Calculated properties

DFT-r2SCAN gives an O atom (bonded to 2 In, 1 Ga and 1 Zn at 2.03 to 2.18 Å) in amorphous InGaZnO4 of low density (5.53 g/cm³) (defect-free, quenched sample 1) (remark: such values missed their lab check; a learned potential made the glass) a C_Q(¹⁷O) of -2.30 MHz and a quadrupole asymmetry parameter η of 0.79.